crystal & symmetry & system & method & remark & result \\
\hline
orthorhombic PdPtTa₂ & Amm2 & - & r²SCAN+SOC & - & density of states within about 0.2 eV of the Fermi level 0.920 states/eV per atom; mean Fermi velocity 3.203 10⁵ m/s \\
tetragonal CuIr₃ & P4/mmm & - & DFT (PBEsol) & - & density of states within about 0.2 eV of the Fermi level 0.718 states/eV per atom; mean Fermi velocity 5.248 10⁵ m/s; shear modulus (Hill average) 168.2 GPa; Young's modulus (Hill average) 427.1 GPa; elastic constant C11 602.6 GPa; elastic constant C12 150.5 GPa \\
TiVGe & I4/mmm & +1% uniaxial strain along [100] & DFT (PBEsol) & - & density of states within about 0.2 eV of the Fermi level 0.565 states/eV per atom; energy relative to the unstrained cell 0.179 meV/atom; uniaxial stress, positive in tension 0.407 GPa \\
monoclinic CoInSi & P2₁/m & +3% biaxial strain in the (010) plane, other dimensions held & vdW-DF3-opt2 & - & density of states within about 0.2 eV of the Fermi level 0.557 states/eV per atom \\
tetragonal BaGa₂In₂ & I4/mmm & +3.6% biaxial strain in the (110) plane & r2SCAN meta-GGA & - & density of states within about 0.2 eV of the Fermi level 0.265 states/eV per atom; energy relative to the unstrained cell 18.13 meV/atom; mean in-plane stress, positive in tension 2.907 GPa \\
orthorhombic CHf₃N₃Ta & Pmm2 & - & DFT (PBEsol) & doubtful: the k-mesh, or the interpolation on it, may be too coarse & density of states within about 0.2 eV of the Fermi level 0.296 states/eV per atom \\
orthorhombic Hf₄ScTi & Amm2 & -2.4% biaxial strain in the (100) plane & WC & - & density of states within about 0.2 eV of the Fermi level 0.763 states/eV per atom \\
tetragonal Ag₂Hf & P4/nmm & at 7.5 GPa & HSE06 hybrid DFT & - & density of states within about 0.2 eV of the Fermi level 0.212 states/eV per atom \\
ZrPd2Mg & Fm-3m & - & revTPSS & - & density of states within about 0.2 eV of the Fermi level 0.639 states/eV per atom \\
rhombohedral Ca₂MgRh₃ & R3̄m & - & rVV10 & - & density of states within about 0.2 eV of the Fermi level 0.830 states/eV per atom \\
cubic AlBTi₃ & Pm3̄m & - & r2SCAN meta-GGA & - & density of states within about 0.2 eV of the Fermi level 0.553 states/eV per atom \\
orthorhombic PbTi₂ & Cmcm & - & SG4 & - & density of states within about 0.2 eV of the Fermi level 1.181 states/eV per atom \\
AlB2-type TaB2 & P6/mmm & -1% uniaxial strain along [11-20] & r2SCAN meta-GGA & - & density of states within about 0.2 eV of the Fermi level 0.332 states/eV per atom; mean Fermi velocity 9.013 10⁵ m/s; energy relative to the unstrained cell 1.510 meV/atom; uniaxial stress, positive in tension -5.681 GPa \\
trigonal Cu₃Mg₂Ni & P3̄m1 & - & rev-vdW-DF2 & - & density of states within about 0.2 eV of the Fermi level 0.526 states/eV per atom \\
Al2B3P4N & R3m & - & optB88-vdW & - & density of states within about 0.2 eV of the Fermi level 0.065 states/eV per atom \\
orthorhombic C₃HfTaV & Imm2 & - & r2SCAN meta-GGA & - & density of states within about 0.2 eV of the Fermi level 0.379 states/eV per atom; Drude plasma energy (mean over directions) 5.093 eV; resistivity times mean free path, ρλ (mean over directions) 10.62 10⁻¹⁶ Ω m² \\
tetragonal InPt₂SrZn & I4̄m2 & - & PBEsol+SOC & - & density of states within about 0.2 eV of the Fermi level 0.429 states/eV per atom \\
hexagonal CuHfZn & P6̄m2 & - & MS0 & - & density of states within about 0.2 eV of the Fermi level 0.613 states/eV per atom; mean Fermi velocity 4.958 10⁵ m/s \\
Nb3TiCN2 & Immm & - & HSE03 & - & density of states within about 0.2 eV of the Fermi level 0.409 states/eV per atom \\
cubic BaF₆W & Fm3̄m & +1% uniaxial strain along [001] & DFT (PBEsol) & doubtful: the average over energy may be far from the value at the Fermi level itself, and can even change the other way & density of states within about 0.2 eV of the Fermi level 1.925 states/eV per atom \\
orthorhombic Al₄NiRhRu₂ & Pmm2 & - & HISS & - & density of states within about 0.2 eV of the Fermi level 0.142 states/eV per atom \\
tetragonal B₂FeIrSr & I4̄m2 & - & HISS & - & density of states within about 0.2 eV of the Fermi level 0.247 states/eV per atom; spin polarisation near the Fermi level 84.99 %; largest spin moment on one atom 2.662 μB \\
orthorhombic BIn₂Ir₂ & Immm & at 3 GPa & WC & - & density of states within about 0.2 eV of the Fermi level 0.318 states/eV per atom \\
CrB-type calcium monosilicide & - & -1% uniaxial strain along [100] & TPSS & - & density of states within about 0.2 eV of the Fermi level 0.467 states/eV per atom; mean Fermi velocity 3.835 10⁵ m/s; energy relative to the unstrained cell 0.738 meV/atom; uniaxial stress, positive in tension -0.857 GPa \\
MgAg2In & Fm-3m & - & r2SCAN meta-GGA & - & density of states within about 0.2 eV of the Fermi level 0.199 states/eV per atom; mean Fermi velocity 14.62 10⁵ m/s; Drude plasma energy (mean over directions) 7.718 eV; resistivity times mean free path, ρλ (mean over directions) 12.07 10⁻¹⁶ Ω m² \\
orthorhombic Ir₅Mo & Cmmm & at 4 GPa & HSE06 hybrid DFT & - & density of states within about 0.2 eV of the Fermi level 0.487 states/eV per atom \\
monoclinic P₂SiZr & Pm & - & DFT (PBEsol) & - & density of states within about 0.2 eV of the Fermi level 0.032 states/eV per atom; shear modulus (Hill average) 90.06 GPa; Young's modulus (Hill average) 218.6 GPa; Poisson's ratio (Hill average) 0.213; longitudinal speed of sound in a polycrystal 7.335 km/s; transverse speed of sound in a polycrystal 4.428 km/s \\
trigonal ordered Ga₀.₅Al₁.₅AsBi & P3m1 & on the lattice of GaAl3As2Sb2 & DFT (PBEsol) & - & density of states within about 0.2 eV of the Fermi level 0.069 states/eV per atom \\
cubic LiPdRhZn & F4̄3m & - & WC & - & density of states within about 0.2 eV of the Fermi level 0.529 states/eV per atom; mean Fermi velocity 5.316 10⁵ m/s \\
Zr3TiP2Te4 & Pm & - & vdW-DF2 & - & density of states within about 0.2 eV of the Fermi level 0.455 states/eV per atom \\
W2IrNi & P4/mmm & - & TM & - & density of states within about 0.2 eV of the Fermi level 0.583 states/eV per atom; mean Fermi velocity 4.481 10⁵ m/s \\
In & Cmcm & - & rSCAN & doubtful: the k-mesh, or the interpolation on it, may be too coarse & density of states within about 0.2 eV of the Fermi level 0.461 states/eV per atom \\